Simulation summary

[PBEsol on HSE06 geometries] monoclinic HfO₂ (space group #14), Au at an interstitial site (Auᵢ), charge +2, spin 1/2, about Ci symmetry, nucleus: Hf with 7 O at 2.04 to 2.22 Å, 2.99 Å from the atom with the most spin, mean of 2 alike (remark: this charge is never the stable one): spin-up minus spin-down electron count in the atom's Voronoi cell = -0.003 electrons
[r2SCAN on HSE06 geometries] 4H-SiC (space group P63mc), Fe on Si's site, 4H polytype, charge +2, spin 1, on the hexagonal site of Si, about C3v symmetry, nucleus: Si with 4 C at 1.87 to 1.92 Å, 3.11 Å from the atom with the most spin, mean of 9 alike (remark: may be spin-contaminated): spin-up minus spin-down electron count in the atom's Voronoi cell = 0.013 electrons
[r2SCAN on HSE06 geometries] Si2N2O (space group Cmc21), N on O's site, charge +1, spin 1, about Cs symmetry, nucleus: Si with 1 O at 1.62 Å and 3 N at 1.71 to 1.74 Å, 4.17 Å from the atom with the most spin, mean of 2 alike (remark: HSE06, which gave the structure, may spread the hole too far): spin-up minus spin-down electron count in the atom's Voronoi cell = 0.003 electrons
[PBEsol on HSE06 geometries] zincblende GaAs (space group #216), vacancy–O defect pair (V(Ga)–O(As)), charge -1, spin 1/2, about Cs symmetry, nucleus: Ga with 4 As at 2.44 to 2.47 Å, 2.44 Å from the atom with the most spin, mean of 2 alike: spin-up minus spin-down electron count in the atom's Voronoi cell = 0.009 electrons
[r2SCAN on HSE06 geometries] rutile TiO2 (space group P42/mnm), interstitial H next to interstitial H, charge 0, spin 1, about C1 symmetry, nucleus: Ti with 6 O at 1.99 to 2.04 Å, 5.46 Å from the atom with the most spin: spin-up minus spin-down electron count in the atom's Voronoi cell = 0.483 electrons
[HSE] β-Si₃N₄ (space group #176), H–H defect pair (Hᵢ–Hᵢ), charge -1, spin 1/2, about Cs symmetry, nucleus: Si with 4 N at 1.70 to 1.74 Å, 3.13 Å from the atom with the most spin (remark: this charge is never the stable one): spin-up minus spin-down electron count in the atom's Voronoi cell = 0.032 electrons, PAW-sphere s spin population of the atom = 0.012 electrons, PAW-sphere p spin population of the atom = 0.017 electrons, integrated d spin density inside the atomic PAW sphere = 0.002 electrons
[PBEsol on HSE06 geometries] wurtzite GaN (space group P63mc), Cu on Ga's site, charge -1, spin 1/2, about Cs symmetry, nucleus: Cu with 4 N at 1.96 to 2.05 Å, part of the defect and with the most spin (remark: not a gapped ground state in this method): spin-up minus spin-down electron count in the atom's Voronoi cell = 0.513 electrons
[r2SCAN on HSE06 geometries] diamond cubic Si (space group Fd-3m), Al on Si's site next to N on Si's site, charge -1, spin 1/2, about Cs symmetry, nucleus: Si with 4 Si at 2.35 to 2.36 Å, 5.84 Å from the atom with the most spin, mean of 2 alike: spin-up minus spin-down electron count in the atom's Voronoi cell = 0.019 electrons
[PBEsol on HSE06 geometries] C-type Y₂O₃, Y monovacancy (V(Y)), charge 0, spin 1/2, on the Y site with 6 O at a mean 2.28 Å, about C2 symmetry, nucleus: Y with 6 O at 2.19 to 2.61 Å, 2.61 Å from the atom with the most spin, mean of 2 alike: spin-up minus spin-down electron count in the atom's Voronoi cell = -0.001 electrons
[HSE] baddeleyite (ZrO₂), O–O defect pair (Oᵢ–Oᵢ), charge +1, spin 1/2, about C1 symmetry, nucleus: Zr with 8 O at 2.10 to 2.28 Å, 2.22 Å from the atom with the most spin: spin-up minus spin-down electron count in the atom's Voronoi cell = -0.012 electrons, PAW-sphere s spin population of the atom = -0.002 electrons, PAW-sphere p spin population of the atom = -0.001 electrons, integrated d spin density inside the atomic PAW sphere = -0.008 electrons
[DD-PBE0 on HSE06 geometries] zinc-blende GaP (space group F-43m), vacancy of Ga next to a vacancy of P, charge -3, spin 1/2, about Cs symmetry, nucleus: Ga with 3 P at 2.42 to 2.53 Å and 1 Ga at 2.82 Å, 3.46 Å from the atom with the most spin, mean of 2 alike: spin-up minus spin-down electron count in the atom's Voronoi cell = 0.052 electrons
[r2SCAN on HSE06 geometries] A-type La₂O₃, Al atom occupying a La lattice site (Al(La)), charge +1, spin 1/2, about Cs symmetry, nucleus: La with 7 O at 2.35 to 2.74 Å, 2.74 Å from the atom with the most spin, mean of 2 alike: spin-up minus spin-down electron count in the atom's Voronoi cell = -0.006 electrons